Calculated properties

RPBE//rev-vdW-DF2 predicts that the loss of one H atom from adsorbed CHCHCHCHCC to the Rh(100) surface, leaving CCHCHCHCC* and H* (remark: not checked against measurements) has a ΔE_rxn (species adsorbed separately) of -0.23 eV.